Computed values

At the r²SCAN+rVV10 level, the cubic SrZrO$_{3}$(110)/monoclinic As$_{2}$S$_{3}$(010) interface shows a work of separation of 0.699 J/m², a shortest distance across of 1.82 Å and an interface dipole of -0.991 eV.